Computed values

With PBEsol, we obtain for Ge on the Al site (next to 6 Al, 3 Co, 4 Ir and 1 Rh) in rhombohedral Al₄CoRhIr₂ in R3̄m, No. 166 (1 of 16 replaced) (remark: doubtful) a total magnetization of the cell of 1.105 Bohr magnetons.
With HSEsol, we obtain for the (311) surface of USi3 in Pm-3m (12.0 Å film) a computed energy band gap of 0.00 eV. In experiments on bulk USi3 (cubic, Pm-3m), the band gap is 0 eV (metallic, no gap).
With r2SCAN, we obtain for the (110) surface of orthorhombic MoTaHf₂Si₂ in Pmc2₁, No. 26 (9.7 Å thick film) a mean NN distance of 2.593 Å, a slab thickness between the outermost nuclei of 8.764 Å and a shortest interatomic distance of 2.509 Å.
With HSE06, we obtain for Cu on the Au site in tetragonal Ag₃Au in I4/mmm, No. 139 (1 of 8 replaced) a substitution energy E_sub of 0.45 eV.